orthorhombic Cs$_{2}$PbBi (#57) by r²SCAN+rVV10 → electrons per atom (filled shells, Cs 5p) 6.0, band centre from the Fermi level (filled shells, Cs 5p) -10.54 eV, electrons per atom (filled shells, Pb 6s) 1.8, band centre from the Fermi level (filled shells, Pb 6s) -8.55 eV, electrons per atom (filled shells, Pb 6p) 2.6, band centre from the Fermi level (filled shells, Pb 6p) -2.29 eV
monoclinic MnSn$_{2}$F$_{11}$ (#5) by r²SCAN+U → electrons per atom (filled shells, Mn 3d) 4.7, band centre from the valence band top (filled shells, Mn 3d) -3.45 eV, electrons per atom (filled shells, Sn 5s) 0.5, band centre from the valence band top (filled shells, Sn 5s) -7.07 eV, electrons per atom (filled shells, Sn 5p) 0.7, band centre from the valence band top (filled shells, Sn 5p) -4.60 eV
Nb4SnB2P (P-6m2) by DFT (r2SCAN) → electrons per atom (filled shells, Nb 4d) 4.2, band centre from the Fermi level (filled shells, Nb 4d) -2.98 eV, electrons per atom (filled shells, Sn 5s) 1.4, band centre from the Fermi level (filled shells, Sn 5s) -7.91 eV, electrons per atom (filled shells, Sn 5p) 2.6, band centre from the Fermi level (filled shells, Sn 5p) -3.39 eV
tetragonal MgIrIn (#131) by DFT (r2SCAN) → electrons per atom (filled shells, Ir 5d) 8.4, band centre from the Fermi level (filled shells, Ir 5d) -2.54 eV, electrons per atom (filled shells, In 5s) 1.4, band centre from the Fermi level (filled shells, In 5s) -6.09 eV, electrons per atom (filled shells, In 5p) 2.4, band centre from the Fermi level (filled shells, In 5p) -3.13 eV
trigonal Rh$_{2}$Pt (#164) by DFT (r2SCAN) → electrons per atom (filled shells, Rh 4d) 8.1, band centre from the Fermi level (filled shells, Rh 4d) -3.04 eV, electrons per atom (filled shells, Pt 5d) 8.9, band centre from the Fermi level (filled shells, Pt 5d) -3.87 eV
κ-Zr$_{9}$Mo$_{4}$P by DFT (r2SCAN) → electrons per atom (filled shells, Zr 4d) 3.0, band centre from the Fermi level (filled shells, Zr 4d) -1.65 eV, electrons per atom (filled shells, Mo 4d) 5.3, band centre from the Fermi level (filled shells, Mo 4d) -2.08 eV, electrons per atom (filled shells, P 3p) 3.9, band centre from the Fermi level (filled shells, P 3p) -4.17 eV
Hg3(SeO4)(TeO3)2 (P21) by r²SCAN+rVV10 → electrons per atom (filled shells, Se 4p) 1.4, band centre from the valence band top (filled shells, Se 4p) -5.78 eV, electrons per atom (filled shells, O 2p) 5.0, band centre from the valence band top (filled shells, O 2p) -2.73 eV
trigonal ordered LaCo$_{2}$Ga$_{0.5}$Al$_{0.5}$ (#164) by DFT (r2SCAN) → electrons per atom (filled shells, Ga 4s) 1.2, band centre from the Fermi level (filled shells, Ga 4s) -7.24 eV, electrons per atom (filled shells, Ga 4p) 2.6, band centre from the Fermi level (filled shells, Ga 4p) -2.82 eV, electrons per atom (filled shells, Al 3p) 2.5, band centre from the Fermi level (filled shells, Al 3p) -2.66 eV
trigonal BaAlGeH (#156) by DFT (r2SCAN) → electrons per atom (filled shells, Ge 4p) 3.6, band centre from the valence band top (filled shells, Ge 4p) -1.45 eV, electrons per atom (filled shells, H 1s) 1.3, band centre from the valence band top (filled shells, H 1s) -4.36 eV
triclinic Ag$_{6}$AuSb (#2) by DFT (r2SCAN) → electrons per atom (filled shells, Sb 5p) 3.9, band centre from the Fermi level (filled shells, Sb 5p) -3.44 eV
TiN (P63/mmc) by DFT (r2SCAN) → electrons per atom (filled shells, Ti 3d) 2.5, band centre from the Fermi level (filled shells, Ti 3d) -3.77 eV, electrons per atom (filled shells, N 2p) 4.2, band centre from the Fermi level (filled shells, N 2p) -5.42 eV
cubic Dy$_{6}$Mn$_{23}$ (#225) by DFT (r2SCAN) → electrons per atom (filled shells, Dy 5d) 2.4, band centre from the Fermi level (filled shells, Dy 5d) -1.98 eV, electrons per atom (filled shells, Mn 3d) 5.6, band centre from the Fermi level (filled shells, Mn 3d) -3.06 eV
orthorhombic HfRuGe$_{2}$ (#55) by DFT (r2SCAN) → electrons per atom (filled shells, Ge 4p) 2.7, band centre from the Fermi level (filled shells, Ge 4p) -4.07 eV
tetragonal Y$_{4}$SiS$_{3}$ (#139) by DFT (r2SCAN) → electrons per atom (filled shells, Y 4d) 2.1, electrons per atom (filled shells, Si 3p) 3.2, band centre from the Fermi level (filled shells, Si 3p) -2.20 eV, electrons per atom (filled shells, S 3p) 4.7, band centre from the Fermi level (filled shells, S 3p) -5.20 eV
La6PdAu (I4/mmm) by DFT (r2SCAN) → electrons per atom (filled shells, La 5d) 2.3, band centre from the Fermi level (filled shells, La 5d) -1.13 eV, electrons per atom (filled shells, La 4f) 0.1, band centre from the Fermi level (filled shells, La 4f) -0.93 eV, electrons per atom (filled shells, Pd 4d) 9.2, band centre from the Fermi level (filled shells, Pd 4d) -3.08 eV
CaYPd5As2 (P4/mmm) by DFT (r2SCAN) → electrons per atom (filled shells, As 4p) 3.6, band centre from the Fermi level (filled shells, As 4p) -4.75 eV